formula & symmetry & system & functional & remark & result \\
\hline
ruthenium aluminide & #221 & dissolved Fe, rich limits set by the pure elements or spontaneous vacancies, ignoring other compounds & RPBE on r2SCAN geometries & the same calculation in r2SCAN missed its lab check; this route is in doubt & Ru-rich equilibrium activation enthalpy of diffusion via V_Ru, with its most stable site as the zero of energy 4.25 eV; Q (V_Al mechanism, equilibrium, Ru-rich, from the most stable site) 5.85 eV; Q (V_Ru mechanism, equilibrium, Al-rich, from the most stable site) 2.45 eV; Al-rich equilibrium activation enthalpy of diffusion via V_Al, with its most stable site as the zero of energy 9.13 eV \\
a-InGaZnO (In:Ga:Zn = 2:1:1) & - & In atom (bonded to 4 O; 3.52 Å from the defect) at an O vacancy (charge 0; the missing O was bonded to 3 In and 1 Zn; nearest metals Zn at 1.7 Å, In at 2.1 Å, In at 2.1 Å, In at 2.6 Å and In at 3.5 Å) & r²SCAN & such values missed their lab check, which had only other elements; a learned potential made the glass & indium-115 quadrupolar coupling C_Q 264 MHz; electric-field-gradient (EFG) asymmetry η 0.81 \\
surface dissociation step HCN* + * → CH* + N* on Al/Ni-terminated NiAl(110) & - & - & rev-vdW-DF2 & - & C-N bond length in the transition state (breaking bond) 1.97 Å; imaginary frequency of the transition state (magnitude, rigid slab) 375 1/cm; net Bader charge on the adsorbate in the activated complex -2.39 e; zero-point energy contribution to the forward activation barrier -0.05 eV \\
bond scission of adsorbed CH2C that gives CHC* and H* on molybdenum (321) & - & - & harmonic transition-state theory on optB88-vdW//rev-vdW-DF2 & the same calculation in rev-vdW-DF2 missed its lab check on barriers & log10(kf/s⁻¹) at 200 °C 8.8; log10(kf/s⁻¹) at 300 °C 9.6; log10(kf/s⁻¹) at 400 °C 10.2; log10 of the reverse rate constant in s⁻¹ at 300 °C, per site at unit coverages 2.4 \\